DFT results

Q: What does r2SCAN with HSE06 band edges give for the Ge(110)/PtSn2 interface (remark: this method failed its lab check)?
A: The electron barrier is 0.65 eV and the hole barrier is 0.01 eV.